r2SCAN+U run on CrMn2O6 (space group P42/mnm) finished: largest site-resolved magnetic moment = 2.56 μB, Js = 0.00 T, E(lowest non-FM order) − E(FM) = -16 meV per magnetic atom
HSE06 run on TaSn3Nd3PbO14 (space group P21) (remark: 4f levels left out) finished: calculated direct band gap = 4.08 eV